Calculated properties

Bi1 Sb3 Te6, nanosheet, biaxially strained in plane by +1%; PBE+D3(BJ); energy relative to the unstrained cell 1.566 meV/atom; mean in-plane stress, positive in tension 0.760 N/m
Ta2SiGe (space group Pmm2), +1% uniaxial strain along [010]; GGA-PBEsol; lowest optical phonon at the zone centre (negative if imaginary) 125.1 cm⁻¹
InAlO3 (space group R3m); GGA-PBEsol; calculated smallest direct gap 2.189 eV
hexagonal diamond Si; LDA; hole mass (harmonic mean over directions) 0.268 m_e [experiment: Si (Fd-3m): hole mass = 0.56 m_e (averaged value)]